First-principles data

1. ordered MgAs0.5P3.5 (P1), ε_[001] = -3%, uniaxial: DFT (PBEsol) average volume per atom 19.5 Å³ per atom
2. K2ZrPoO6 (P4/mmm), P4/mmm configuration, 33% heteroatomic pairs: DFT (PBEsol) DOS within ~0.4 eV of EF 0.482 states/eV per atom, relative energy vs. Fm-3m ordering 64.82 meV/atom
3. Mn5Fe2Ni7 (P4/mmm), +1.2% biaxial strain in the (001) plane: HSE06 hybrid DFT DOS within ~0.4 eV of EF 0.162 states/eV per atom, spin polarisation in the vicinity of the Fermi level 41.15 %, maximum site-projected spin moment 4.014 μB
4. ScHfYTi5 (Amm2): MACE-MPA-0 (machine-learned potential) heat of formation 0.12 eV atom⁻¹
5. KBaSrO6At (F-43m): HSE06 hybrid DFT calculated lowest direct band-gap energy E_dir 3.510 eV
6. NiCo3Si8 (Cmmm), -2.4% biaxial strain in the (001) plane: DFT-LDA average volume per atom 11.9 Å³ per atom
7. YPt2P2 (P4/nmm): DFT (PBEsol) heat of formation -1.01 eV atom⁻¹
8. cubic BaFeO3: SCAN DOS within ~0.2 eV of EF 0.135 states/eV per atom, spin polarisation in the vicinity of the Fermi level 63.88 %, maximum site-projected spin moment 3.449 μB
9. NaSnBr3 (P1), Cm configuration, 14% heteroatomic pairs: HSE06 hybrid DFT calculated band-gap energy 3.55 eV
10. BaSrCaLaTe4 (P2/m): r2SCAN meta-GGA incompressibility 40 GPa
11. Tl5HF4 (C2/m): DFT (PBEsol) heat of formation -1.22 eV atom⁻¹
12. ordered W0.5Mo0.5O3 (P4/nmm): DFT (PBEsol) heat of formation -2.10 eV atom⁻¹
13. Fe4CoIn5 (P4/mmm): SevenNet-l3i5 (machine-learned potential) elastic constant C44 64.49 GPa, Poisson's ratio (Hill) 0.412
14. NiAuCu3In (P3m1): DFT (PBEsol) heat of formation 0.02 eV atom⁻¹
15. C2H6N4Se2 (P21/c): r²SCAN+rVV10 heat of formation 0.04 eV atom⁻¹
16. B1 KBr, ε_[111] = +1.5%, uniaxial: DFT (PBEsol) lowest optical phonon frequency at Γ (imaginary shown as negative) 110.6 cm⁻¹, orientationally averaged electronic relative permittivity εr,∞ 2.610, n∞ (orientational average) 1.615, signed birefringence (nε − nω) 0.002 [observed: unstrained KBr (Fm-3m): electronic permittivity = 2.43 (square of refractive index), refractive index = 1.5599 (at 589.3 nm, 293 K)]
17. Mg4GaSn5 (P4/mmm), +2% uniaxial strain along [110]: r2SCAN meta-GGA mean ε_trans -0.807 %
18. LaNi7O12 (Im-3), same cell size and shape as LuNi7O12: PBEsol+DMFT largest screened d-shell local moment in the paramagnetic phase 1.105 μB, maximum short-time (τ = 0) d-shell moment 1.425 μB
19. LaCuOTe (P4/nmm): PBEsol+U hole effective mass mh* harmonically averaged over directions 0.405 m_e
20. RbPrSe2 (R-3m), (10-10)-plane biaxial strain: +2.4%: DFT (PBEsol) (remark: doubtful: the cells may be in different spin or electronic states, so their differences needn't come from the stated change) DOS within ~0.2 eV of EF 1.603 states/eV per atom, ⟨vF⟩ 0.471 10⁵ m/s, elastic strain energy -7.388 meV/atom
21. C4H6AuF6N2P (Pa-3), ε_[110] = +2%, uniaxial: r²SCAN+D3(BJ) (remark: doubtful: the cells may differ in a second way, such as a distortion that only some of them made, so their differences needn't come from the stated change) average electron effective mass 2.91 m_e
22. C6H8N2O3 (C2/c), at 6 GPa: r²SCAN+D3(BJ) average electron effective mass 2.54 m_e
23. Si3GeSn2 (P3m1), (0001)-plane biaxial strain: -3%: LAK DOS within ~0.4 eV of EF 0.156 states/eV per atom
24. FeCo4Ni8 (C2/m), at 8 GPa: HISS DOS within ~0.4 eV of EF 0.291 states/eV per atom, spin polarisation in the vicinity of the Fermi level -34.20 %, maximum site-projected spin moment 3.337 μB
25. Fe13Ge3 (Pm-3m), +0.75% biaxial strain in the (001) plane: r2SCAN meta-GGA DOS within ~0.4 eV of EF 0.635 states/eV per atom, spin polarisation in the vicinity of the Fermi level -44.55 %, maximum site-projected spin moment 2.885 μB
26. LiAgIn2Sn2Se8 (Imm2): DFT (PBEsol) calculated band-gap energy 0.16 eV
27. Fe14CoNi (I4/mmm), (001)-plane biaxial strain: +1%: r2SCAN meta-GGA calculated band-gap energy 0.00 eV
28. C12H12Br4CuN2 (P-1), at 4 GPa: r²SCAN+D3(BJ) calculated band-gap energy 0.00 eV
29. Mn2IrCo2PdAl2 (P-4m2): SevenNet-l3i5 (machine-learned potential) average volume per atom 13.1 Å³ per atom
30. Ce2N2Cl5 (Cmmm), at p = 4 GPa: DFT-LDA (remark: doubtful) DOS within ~0.2 eV of EF 0.883 states/eV per atom
31. CoNi2In4 (R-3m): MACE-MPA-0 (machine-learned potential) (remark: without LO-TO splitting) ω_max(Γ) 214 cm⁻¹
32. V3B2 (P4/mbm), (001)-plane biaxial strain: +0.8%: SevenNet-l3i5 (machine-learned potential) elastic strain energy 1.685 meV/atom, average of the two in-plane principal stresses (tension taken as positive) 3.436 GPa